First-principles data

trigonal BaSnWO₆ (P312) | DFT-PBEsol | V/N: 15.6 Å³ per atom
ordered Sn<sub>0.1</sub>Ge<sub>0.3</sub>Si<sub>0.6</sub> (Imm2), biaxially strained by +1.5% in the (100) plane | DFT-PBEsol | V/N: 22.5 Å³ per atom
B2 rhodium aluminide (Pm-3m), [110] axis strained uniaxially by +2% | PET-OMat-S (machine-learned potential) | V/N: 13.6 Å³ per atom
LaInS<sub>2</sub> (R-3m) | DFT-PBEsol | V/N: 27.6 Å³ per atom
In<sub>4</sub>NPSbAs (I-4) | r2SCAN+D4 | V/N: 25.0 Å³ per atom
RbCu<sub>3</sub>O<sub>2</sub> (P-3m1) | DFT-PBEsol | V/N: 19.2 Å³ per atom
LiCd<sub>2</sub>GaS<sub>4</sub> (I-42m) | DFT-r2SCAN | V/N: 22.7 Å³ per atom
Mg<sub>5</sub>ZnO<sub>6</sub> (P-6m2) | DFT-HSE06 | V/N: 11.1 Å³ per atom